Simulation summary

Sr3Pd2Sn7 (Cmmm) was studied in r2SCAN, where its bare Drude plasma energy equals 4.45 eV, its minimum unscreened plasma energy over polarizations equals 2.80 eV, its energy of the lowest plasmon mode equals 12.10 eV, its quasi-static Q_LSPR (−ε_1/ε_2) at 633 nm equals 0.36, its solar energy absorption of an opaque layer equals 37 % and its fraction of daylight transmitted by a 10-nm-thick film equals 30 %.
Within r2SCAN, Ag6InSb (Pmm2) is found to have a bare Drude plasma energy of 5.72 eV, a minimum unscreened plasma energy over polarizations of 5.16 eV, an energy of the lowest plasmon mode of 10.00 eV, a quasi-static Q_LSPR (−ε_1/ε_2) at 633 nm of 0.60, a solar energy absorption of an opaque layer of 31 % and a fraction of daylight transmitted by a 10-nm-thick film of 22 %.